First-principles data

Crystal & Space group & System & Functional & Calculated lowest direct bandgap [eV] \\
\hline
In$_{2}$GaAlS$_{6}$ & #8 & - & HSE06@PBE & 2.202 \\
BiGeSbTe4 & - & 2D slab, isotropic in-plane strain of +0.5% & GLLB-SC & 0.853 \\
InGa$_{2}$Al$_{3}$N$_{6}$ & #8 & -0.5% [001] uniaxial strain & HSE06@PBE & 3.279 \\
KLaHf$_{2}$O$_{6}$ & #123 & - & AM05 & 3.615 \\
GaAl$_{5}$P$_{6}$ & #8 & -0.8% [010] uniaxial strain & HSE06@PBE & 2.470 \\
InGa3Se4 & Cm & +0.75% uniaxial strain along [100] & HSE06@PBE & 1.282 \\
H2ZrTeO6 & R-3 & - & GW (G0W0 from PBE) & 5.089 \\
GaAlSeS & #156 & +1.2% biaxial strain parallel to (0001) & GW (G0W0 from PBE) & 2.465 \\
SrFCl & #129 & using the BaFCl cell parameters & optB88-vdW & 4.930 \\
In4P3As & Amm2 & - & PBEsol & 0.274 \\
CsLiCaF$_{4}$ & #123 & - & rVV10 & 4.084 \\
MoSTe & R3m & - & LDA & 1.511 \\